DFT results

Calculations on the peroxide state of self-trapped holes (charge +2) in amorphous In-Zn oxide with cation ratio In:Zn = 2:1 (on atoms within a few Å of an O site at the top of the valence band, originally bonded to Zn at 1.90 Å, Zn at 2.06 Å, In at 2.19 Å, In at 2.34 Å, Fermi level at the conduction band minimum, against the perfect film) with r2SCAN meta-GGA (remark: a learned potential made the glass; not checked against measurements, and a related check on crystals missed; one site in one model) yield a formation energy (charge +2) of 1.73 eV. Calculations on thermal ALD of Rh on Rh(111) from RhF6, then (CH3)3CNH2 (doses: 10 Pa for 2 s then 100 Pa for 10 s, with 5 s purges) with a mean-field microkinetic model on r2SCAN+rVV10//rev-vdW-DF2 (worse than guessing on published processes) (remark: this model missed its lab check; saturation is unsure, as dense layers rebuild the surface; the slab's lower magnetic state isn't used; no growth of Rh, with solid RhF3 favoured; that may be false, as this functional puts deposition too far uphill) yield a net Rh growth per cycle (100 °C) of 0.00 atoms/nm², a net Rh growth per cycle (200 °C) of 0.00 atoms/nm², a net Rh growth per cycle (300 °C) of 0.00 atoms/nm² and a net Rh growth per cycle (400 °C) of 0.00 atoms/nm².